First-principles data

We ran r²SCAN on a Ga atom (bonded to 5 O; 2.11 Å from the defect) at an O vacancy holding two H (charge +2; as one H on metal and a hydroxyl; the missing O was bonded to 3 Ga; nearest metals Ga at 1.6 Å, Ga at 2.1 Å, Ga at 2.7 Å, Ga at 2.9 Å and In at 3.4 Å) in a-InGaZnO4 (cooling rate 3 K/ps) (remark: not checked against measurements; a learned potential made the glass; includes a lasting rearrangement of the glass; without the cell's charged background, about 0.2 eV higher per unit of positive charge; with the core hole its sign may differ) and found that its initial-state contribution to the Ga 1s binding energy shift from the average over Ga atoms in the defect-free film is 0.32 eV and its Ga 1s binding energy shift in the initial-state approximation, relative to the same atom without the defect is 0.24 eV.